Simulation summary

compound  space group  method  result
GaAlSiO5  P-1  r²SCAN  average volume per atom 10 Å^3/atom
TcAuAl2  P4/mmm  r²SCAN  formation energy -0.5 eV per atom